PBEsol + Landauer transport gives O_i at the 52.2° Σ75 (3 -4 0)/(2 -11 10) asymmetric GB in NiAl (CsCl type) (site ranked 1 of 141 by stability with a machine-learned interatomic potential (1 = most stable), 0.81 solute atoms/nm²) (remark: the same calculation in r2SCAN missed its lab check on pure metals' clean boundaries; may depend on the cell's size; may not be converged) a specific resistance added to the clean boundary's of 0.038 fΩ m², a specific resistance of 0.726 fΩ m², a mean electron reflection probability (incident from the (3 -4 0) grain) of 42.7 %, a mean electron reflection probability (incident from the (2 -11 10) grain) of 43.1 % and a Landauer conductance per area of 0.5905 ×10¹⁵ S/m².

optB88-vdW//r2SCAN+rVV10 gives the reaction [C5H7O2]* + Hf(NMe2)4 → NMe2* + [C5H7O2]Hf(NMe2)3* (Hf(NMe2)4 = tetrakis(dimethylamido)hafnium) at a full inhibitor layer of acetylacetone (enol) (bound by Hacac + OH* → C5H7O2* + H2O; 2.8 per nm²) on Cu2O(100) with 5.6 bridging OH/nm² (model of native copper oxide) (cell footprint 1.43 nm²) (remark: not checked against measurements; a surface atom is drawn up, over an unknown barrier; in the adsorbed product the ligand only bridges to the surface) a reaction energy (from the separated reactants to the adsorbed products) of -0.23 eV.